The band of the less bonded N-H stretch of hydrogen-bonded NH2 bonded to Hf and Si (one mode per cell) at the reacting site before the step N-H* + N-HfCl3* → (N)2HfCl2* + HCl (earlier: HfCl4 binds at N-H and loses Cl as HCl) on β-Si3N4(0001) functionalized with NH2 at 6.0/nm² and NH at 6.0/nm² (A_cell = 1.5 nm²) was studied in DFT-PBEsol, where its average bond length for the stretching mode equals 1.029 Å. the aqueous cleavage of the Si-O bond of Si(OH)2F-OH by water (3 further explicit waters, in pure water, associative path) was studied in B3LYP-D4/C-PCM (remark: this method missed its lab check), where its free energy rise between the two structures that determine the ωB97M-V barrier (25 °C) equals 54.7 kJ/mol. Within transition-state theory with Eckart tunneling on PW6B95-D3(BJ)//ωB97X-D3(BJ), the gas-phase oxidative addition Rh(Me-amd)(CO)2 + SiH2Cl2 → Rh(Me-amd)(SiH2Cl)Cl(CO)2 (Me-amd: N,N'-dimethylacetamidinate) (remark: the same calculation in ωB97M-V missed its lab check on rates; a lower saddle may exist; may be far slower at low pressure) is found to have a log₁₀[k∞(100 °C)/(cm³ molec⁻¹ s⁻¹)] of -26.7, a log₁₀[k∞(200 °C)/(cm³ molec⁻¹ s⁻¹)] of -24.3, a log₁₀[k∞(300 °C)/(cm³ molec⁻¹ s⁻¹)] of -22.8 and a log₁₀[k∞(400 °C)/(cm³ molec⁻¹ s⁻¹)] of -21.7. the second intermediate in the aqueous cleavage of the Si-Si bond of SiH(SiH3)(OH)-SiH3 (a cluster model of silicon) by NH2O⁻ (3 further explicit waters, etchant at 1 mol/L, associative path; at this point: with the bond broken and a new group on the center) was studied in B3LYP-D4/C-PCM, where its d(Si–Si) for the bond to the leaving group equals 4.250 Å. One impact of a neutral 15 eV Ar atom on GaN(0001) covered with ¾ Cl per top-layer Ga (normal incidence (θ = 0°), target point 0.1 Å from the highest Ga atom, passing 1.78 Å from Cl 1.8 Å above the top and 1.85 Å from Cl 1.8 Å above the top, slab held at 0 K, depth below the uppermost host atom (negative values above it)) was studied in r2SCAN molecular dynamics (remark: one trajectory, not a mean), where its kinetic energy (KE) of the bombarding particle after 46.9 fs equals 4.83 eV, its kinetic energy (KE) of the bombarding particle after 63.7 fs equals 1.87 eV, its kinetic energy (KE) of the bombarding particle after 142.3 fs equals 0.64 eV, its kinetic energy (KE) of the bombarding particle after 206.8 fs equals 0.83 eV, its kinetic energy (KE) of the bombarding particle after 293.8 fs equals 1.37 eV and its kinetic energy (KE) of the bombarding particle after 344.4 fs equals 1.44 eV. A substitutional bismuth impurity at the arsenic site in tetragonal ordered AlSb0.5As0.5 (P-4m2) (ordered alloy, elemental reference states for all atomic chemical potentials) was studied in rev-vdW-DF2 with HSE06 band edges (remark: not checked against measurements), where its formation energy (EF = Eg/2) equals 1.26 eV and its preferred defect charge q with the electron chemical potential at mid-gap equals 0.00 e. tetragonal Al3Ta (I4/mmm) (D022 structure, shear on the (001) plane in the [010] direction, remaining stresses relaxed to zero) was studied in DFT-r2SCAN (remark: past the first instability in r2SCAN), where its min. phonon freq. (24.5% shear strain, small-supercell q-points, excl. Γ acoustic modes, imaginary if < 0) equals -1.73 THz. A gain peak (mostly the symmetric C-H stretch of CH3 bonded to Si; the higher in wavenumber of 2 such) in the infrared difference spectrum (after less before, reacting groups only, field normal to the surface, 20 cm-1 line width) of the step O-H* + SiMe3(NMe2) → O-SiMe3* + HNMe2 on Si0.5Ge0.5(100) with every dimer's Si capped by OH and its Ge by H, the OH groups on alternate sides of the row (A_cell = 1.2 nm²) was studied in r2SCAN+rVV10 (remark: one random arrangement of the alloy; the product may have lower forms), where its band position (harmonic approximation) equals 3016 1/cm. A substitutional tin impurity at the phosphorus site in zinc blende GaP (charge +1, spin 1, about C3v symmetry, nucleus: Ga with 4 P at 2.35 to 2.38 Å, 5.98 Å from the atom with the most spin, mean of 6 alike) was studied in DFT-HSE06 (remark: the ground state is unsure; the isotropic part lacks core polarization), where its A_iso(⁶⁹Ga) equals 4.23 MHz and its b(⁶⁹Ga) (axial hf term, A∥ = a + 2b) equals 3.34 MHz. Within optB88-vdW//rev-vdW-DF2, N2H4 on Mo(110) with 6.2 preadsorbed I atoms per nm² (lateral cell area: 1.12 nm²) (remark: the same calculation in rev-vdW-DF2 missed its lab check on clean surfaces) is found to have an adsorption energy ΔE_ads (exothermic negative) of -1.15 eV and a ΔE_ads relative to the clean surface (positive = weaker adsorption) of 0.56 eV. a short-circuited TiN(111)/Al0.67Sc0.33N(0001)/TiN(111) capacitor with a wurtzite film and Ti-terminated electrodes (thickness 8 cation planes, minority-cation zigzag chains, B1 TiN at the film's in-plane lattice, abrupt single-domain model, top electrode's interfacial metal atoms all swapped for Ru, P pointing down, away from the top interface) was studied in LDA on r2SCAN+rVV10 geometries (remark: not checked against measurements; the electrode is strained by up to 5.6%; an electrode reconstructed), where its out-of-plane electric field in the film (negative when opposite to the polarization) equals -0.4 MV/cm. Within DFT-HSE06, a substitutional cobalt impurity at the scandium site in bixbyite Sc2O3 (site 8a, first coordination shell 6 × O, average site–O distance 2.12 Å) is found to have a d_min(Co–O), q = +4 of 1.83 Å, an off-center displacement of Co (charge state +4) of 0.00 Å, a d_min(Co–O), q = +3 of 1.83 Å, an off-center displacement of Co (charge state +3) of 0.00 Å, a d_min(Co–O), q = +1 of 1.93 Å and an off-center displacement of Co (charge state +1) of 0.00 Å. Within optB88-vdW, Zr(NEtMe)4 adsorbed on bare C54-TiSi2(001) (undissociated, 0.64 molecules/nm²) (remark: the thin slab distorts; the surface is metastable, as it has a lower form) is found to have a shortest bond from adsorbate N to surface Ti of 2.12 Å. Within r2SCAN ΔSCF on r2SCAN+rVV10 geometries, a Fe atom (in C4FeO4; bonded to 4 C, and to O of the surface) of the adsorbed product of the step Fe(CO)5 → Fe(CO)4* + CO on hydroxylated α-Al2O3(0001) slab carrying 15.3 bridging OH groups per square nanometer of surface (θ = 0.73 nm⁻²) (remark: its lab check passed, but had no case like this; its calibration, in a metal, may not carry over; the product may have lower forms; less sure, as electrons probably drifted into a level that the hole pulls down; less sure for a transition metal in a compound) is found to have an EB(Fe 2p3/2) (adsorbate-free surface E_vac = 0, calibrated to one experimental line) of 713.56 eV. Within r2SCAN+rVV10//rev-vdW-DF2, the reaction Ni(tmeda)Cl2* + Al(CH3)3* → Ni(tmeda)Cl* + Al(CH3)3Cl* on Al-terminated Ni2Al3(10-11) (tmeda: tetramethylethylenediamine) (remark: the same calculation in rev-vdW-DF2 missed its lab check; only an estimate, as no saddle converged) is found to have an activation energy Ea (reference: reactants adsorbed separately) of 1.00 eV. A pair made of a substitutional calcium impurity at the aluminum site and a substitutional carbon impurity at the nitrogen site in w-AlN (charge +1, spin 1/2, about Cs symmetry, nucleus: Ca with 3 N at 2.17 to 2.23 Å and 1 C at 2.31 Å, part of the defect, 2.23 Å from the atom with the most spin) was studied in DFT-HSE06 (remark: this charge is never the stable one), where its atomic spin population (Voronoi partitioning) equals 0.048 electrons, its s-orbital spin population in the atom's PAW sphere equals 0.005 electrons, its Np↑ − Np↓ in the atom's PAW sphere equals 0.013 electrons and its d contribution to the site's PAW-sphere spin magnetisation equals 0.033 electrons. Within DFT-PBEsol, the band of the symmetric Hf-Cl stretch of Cl bonded to Hf (one mode per cell) at the reacting site after the step HfCl4 → HfCl3* + Cl* on pristine m-WO3(001) surface (A_cell = 1.1 nm²) (remark: not checked against measurements; the product may have lower forms; less sure, as it couples to atoms that were held) is found to have an IR band intensity per simulation cell (electric field along the surface normal) of 36 km/mol. Within HSE06//r2SCAN+rVV10, initially bare rutile SnO2(110), after replacing 0.8 O per nm² by S (A = 1.29 nm² per surface cell) (remark: sensitive to the slab's thickness) is found to have a valence band maximum of the slab's upper half relative to vacuum of -7.70 eV and a lowest unoccupied state in the upper half of the slab, referenced to the vacuum level of -6.23 eV. Within DFT-r2SCAN, a pair made of a vacant oxygen site and a substitutional lutetium impurity at the hafnium site in monoclinic HfO2 (P21/c) (global-minimum configuration found for each charge state) (remark: the supercell may bias an open shell's anisotropy; not checked against measurements) is found to have a lowest eigenvalue of the elastic dipole tensor in charge state 0 (positive for lattice expansion) of 2.0 eV, an intermediate principal elastic dipole component, charge 0 (sign convention: positive = expansive) of 2.5 eV and a highest principal component of the elastic dipole tensor, P_max (charge state 0, positive for expansion of the host) of 5.2 eV. Within r2SCAN on HSE06 geometries, Mg on Ti's site next to a vacancy of O in rutile TiO2 (P42/mnm) (charge -1, spin 1/2, about C1 symmetry, nucleus: Ti with 6 O at 1.91 to 2.03 Å, 3.53 Å from the atom with the most spin, mean of 2 alike) (remark: hardly checked against measurements for such a metal; the orbital term is left out, and may be large; in a test radical the isotropic part was over 25% off the all-electron value) is found to have an A_dip(⁴⁷Ti) (A∥ = A_iso + 2A_dip) of -0.38 MHz. zinc blende AlN co-doped with 4.17% Li and 4.17% P on the cation sites (cell and ions relaxed to zero stress, single Al44Li2P2N48 SQS cell) was studied in DFT-PBEsol (remark: the same calculation in HSE06 missed its lab check), where its theoretical band gap Eg (counting any defect levels) equals 0.96 eV. Within r2SCAN+rVV10, the ligand transfer F* + Al(C2H5)3 → C2H5* + AlF(C2H5)2, which hands C2H5 to a top Zr atom (originally bonded to 6 F) on β-ZrF4 (100) surface (A = 1.54 nm² per surface cell) (remark: not checked against measurements; the product has a lower form) is found to have an energy of reaction between the separated reactants and the separated products of 0.59 eV and a desorption energy of the volatile product of 2.52 eV. A C atom (in C2H5Zn; bonded to 2 H, C and Zn) of the adsorbed product of the step O-H* + ZnEt2 → O-ZnEt* + C2H6 on GaAs(110) with coadsorbed OH and H, one on each first-layer Ga and As atom, respectively (θ = 0.74 nm⁻²) was studied in PBEsol ΔSCF on r2SCAN+rVV10 geometries (remark: its lab check passed, but had no case like this; the surface is metastable, as it has a lower form; the product may have lower forms), where its EB(C 1s) (adsorbate-free surface E_vac = 0, calibrated to one experimental line) equals 288.42 eV. Within rev-vdW-DF2, an ordered monolayer of the alcohol C10H5F17O (R-OH → RO* + ½ H2, R = 1H,1H,2H,2H-perfluorodecyl) on pristine Cu(111) (coverage 2.6 molecules nm⁻², 1 per surface cell) is found to have a number of gauche defects in the chains of 0 per cell, an avg. no. of bonds to substrate of 3 per molecule and a mean O_ads–Cu_surf bond length of 2.03 Å.